We ran DFT (r2SCAN) on the (11-20) surface of SmMgPd (P-62m) (top layer Mg, then 2 Sm and, on the other side, top layer 2 Mg, then 3 Pd) and found that its mean specific surface energy is 1.03 J/m² and its mean tensile surface stress τ (in-plane average) is 1.0 N/m.